DFT results

AuSn₄Sb₃ (Pmn2₁, no. 31), Li_Sn (site 1 of 3), substituted fraction x = 1/16 by DFT-PBEsol -> substitution energy -0.62 eV
D024 TiPd₃, Sn_Ti (site 2 of 2), substituted fraction x = 1/12 by r2SCAN+SOC (remark: doubtful: it includes the strain energy of another functional's geometry) -> substitution energy 0.65 eV
ordered MoS₀.₂₅Se₁.₂₅Te₀.₅ (P3m1, no. 156), V_Mo[0] (site 3 of 4), supercell size: 36 atoms by r2SCAN+D3(BJ) -> mean outward shift of the defect site's first shell of neighbours 0.054 Å, largest shift of a host atom 0.077 Å
FrGaP (Immm, no. 71) by HISS -> density of states within about 0.4 eV of the Fermi level 0.069 states/eV per atom
Sr₃IrN₃ (P6₃/m, no. 176), (0001) facet, 10.5 Å slab by DFT-HSE06 (remark: doubtful: it includes the strain energy of another functional's geometry) -> surface energy 0.71 J/m²
NiAg₂Cu₅ (Pmmm, no. 47) by TASK -> density of states within about 0.4 eV of the Fermi level 0.386 states/eV per atom
Mg₄ZrAg₅ (P4/mmm, no. 123), (110) facet, 8.9 Å slab by HSE12s -> calculated band gap 0.00 eV
Pt₂Ni₃ (I4/mmm, no. 139), Ga_Pt, substituted fraction x = 1/10 by DFT-PBEsol -> density of states within about 0.4 eV of the Fermi level 1.472 states/eV per atom, spin polarisation near the Fermi level -42.19 %, net spin moment of the cell 10.57 μB, largest spin moment on one atom 0.686 μB
monoclinic Ba₂CoSi₂O₇, Hᵢ[0], supercell size: 24 atoms by PBEsol+DMFT -> largest lasting moment of a d shell in the paramagnet 2.884 μB, largest instantaneous moment of a d shell 2.906 μB
Zr₄Ta₂C₅ (C2/m, no. 12), S_C (site 2 of 3), substituted fraction x = 1/15 by r2SCAN+SOC (remark: doubtful: it includes the strain energy of another functional's geometry) -> substitution energy -0.09 eV
In₈Ga₄B₄As₁₅N (Cm, no. 8) by B3LYP -> calculated gap between filled and empty levels 0.123 eV
CsAcCl₄ (Fd3̄m, no. 227) by DFT-PBEsol -> mean electron mass 0.94 electron masses
Mn2Fe3Ni7 (F222), Pt substituting for Ni (site 3 of 5), 4.76% Pt by DFT-r2SCAN -> lattice constant a 4.996 Å, lattice constant b 7.394 Å, lattice constant c 15.06 Å, mean distance from the doped site to its 12 nearest neighbours 2.585 Å, change in volume per atom 1.415 %
Rh₃Pt (P4/mmm, no. 123), (110) facet, 5.7 Å slab by DFT-r2SCAN -> mean distance to the nearest neighbour 2.643 Å, distance between the film's outermost nuclei 3.768 Å, shortest distance between two atoms 2.615 Å
MgZn₅Sc₃As₆ (R3, no. 146) by DFT-HSE06 -> calculated band gap 0.00 eV
Hf₅MoRu₄ (P4/mmm, no. 123), (101) facet, 6.3 Å slab by vdW-DF-C09 -> work function 3.38 eV
Na4InBr5 (I4/m), (110) surface, 13.5 Å film by N12 -> ionization potential 4.39 eV
Li2CdSiTe4 (I-42m) by rev-vdW-DF2 -> calculated band gap 1.18 eV
Hf₃Zn₂Pb (P4/mmm, no. 123) by DFT-r2SCAN -> density of states within about 0.4 eV of the Fermi level 0.648 states/eV per atom
LaRh₄In₆ (I4̄2m, no. 121) by DFT-r2SCAN -> energy of formation -0.53 eV per atom
chalcopyrite CdGeP₂ (I4̄2d, no. 122) by TASK -> calculated widest gap near the Fermi level 1.853 eV, calculated gap between filled and empty levels 1.853 eV [expt.: band gap 1.8 eV]
MnAu₂Ag (I4̄m2, no. 119), (100) facet, 6.0 Å slab by DFT-r2SCAN -> mean distance to the nearest neighbour 2.811 Å, distance between the film's outermost nuclei 4.067 Å, shortest distance between two atoms 2.775 Å
ilmenite-type ZnTiO3 (R-3), Ag substituting for Zn, 1 in 8 by DFT (LDA) -> net spin moment of the cell 1 μB, largest spin moment on one atom 0.387 μB
Cu4In4Te3SeS4 (P1) by DFT-PBEsol -> energy of formation -0.34 eV per atom
VPd3Au12 (P4/mmm), neutral V interstitial, 32-atom cell, from the pure elements by SevenNet-0 (machine-learned potential) -> defect formation energy 1.78 eV
Sr₂PdIn₂ (C2/m, no. 12), (001) facet, 11.0 Å slab by DFT-PBEsol -> surface energy 0.68 J/m²
ordered W₀.₅Mo₀.₅GeSi (Amm2, no. 38), (010) facet, 9.2 Å slab by r2SCAN+SOC (remark: doubtful: it includes the strain energy of another functional's geometry) -> surface energy 2.02 J/m²
PdSe (P4₂/m, no. 84), Zr_Pd (site 2 of 3), substituted fraction x = 1/16 by DFT-PBEsol -> density of states within about 0.4 eV of the Fermi level 0.254 states/eV per atom
ordered Li₂MnBr₃.₅Cl₀.₅ (P1, no. 1), near pair by PET-OMat-S (machine-learned potential) -> interaction energy of the pair (negative for attraction) 0.007 eV
Au2Ag7PdSn2 (Cm) by DFT-HSE06 -> volume 18.2 Å³ per atom
Sc₃Pd₄Ag (R3̄m, no. 166), V_Sc[0] (14-fold site), supercell size: 32 atoms by r2SCAN+SOC -> density of states within about 0.4 eV of the Fermi level 0.539 states/eV per atom
LaFeAl2O6 (R3), F substituting for O (site 1 of 2), 16.7% F by rSCAN (remark: not the ground state) -> net spin moment of the cell 4 μB, largest spin moment on one atom 3.588 μB